According to PBEsol ΔSCF on r2SCAN+rVV10 geometries, a surface Co atom (bonded to H and 9 Co; level with the adsorbate-free surface's top heavy atom; one of 3 alike) beside reacted AlHMe2 (split into CH3Al (on Co), H (on Co) and CH3 (on Co)) on clean Co(0001) surface (coverage 1.19 per nm²) (remark: its lab check passed, but had no case like this; other products may be lower; about the mean of a spin-split line) has a core-level Co 2p3/2 binding-energy shift (relative to the substrate's own line) of -0.15 eV.